r2SCAN meta-GGA gives a slab model of the (11-20) surface of NiCuAl3 (about 8 Å thick) a computed band gap of 0.00 eV.
HSE06 hybrid DFT gives the (010) surface of Ga2Al2AsSb3 (Cm) (4.3 Å film) an electron affinity of 3.52 eV.
PET-MAD-S 1.6 (machine-learned potential) predicts that a (110)-oriented surface of Mg2SSe (I-42d, No. 122) (10.2 Å film) has a surface energy of 0.62 J/m2.
r2SCAN meta-GGA predicts that C40 TaGe2 has a lattice constant a of 4.971 Å and a lattice constant c of 6.742 Å. In experiments on it, a = 4.943 Å (CrSi2 type).
vdW-DF2 gives a neutral vacant titanium site (VTi) in Ti3Cu4Si2 (P-62m, No. 189) (27-atom cell) a density of states within about 0.4 eV of the Fermi level of 0.611 states/eV per atom.
HSE06 hybrid DFT predicts that lithium incorporated on the gold sublattice (LiAu) in blue gold (AuIn2) (1 in 8) (remark: doubtful: it includes the strain energy of another functional's geometry) has a substitution energy of 0.69 eV.
PBEsol+D3(BJ) gives silver incorporated on the magnesium sublattice (AgMg) in Li2CaMgCl6 (R3, No. 146) (1 in 4) (remark: doubtful: it includes the strain energy of another functional's geometry) a substitution energy of 5.31 eV.
DFT (PBEsol) predicts that the (010) surface of InSb3Se6 (P21/m) (8.2 Å film) has a mean distance to the nearest neighbour of 2.576 Å, a distance between the film's outermost nuclei of 7.787 Å and a shortest distance between two atoms of 2.453 Å.
PET-MAD-S 1.6 (machine-learned potential) predicts that the (110) surface of PbSn2S2Se (Cmc21) (17.0 Å film) (remark: doubtful: the cells may differ in a second way, such as a distortion that only some of them made, so their differences needn't come from the stated change) has a surface energy of 0.04 J/m2.
r2SCAN meta-GGA predicts that the (010) surface of AuSn4Sb (C2/c) (8.7 Å film) (remark: doubtful: it includes the strain energy of another functional's geometry) has a surface energy of 0.53 J/m2.
r2SCAN+SOC gives Zr2Ta3Si4 (P21/c, No. 14) a computed band gap of 0.00 eV.
M08-SO predicts that nitrogen incorporated on the phosphorus sublattice (NP) (site 1 of 5) in Ga5AlP5As (P3m1, No. 156) (1 in 15) has a computed widest gap near the Fermi level of 3.257 eV and a computed gap between filled and empty levels of 3.257 eV.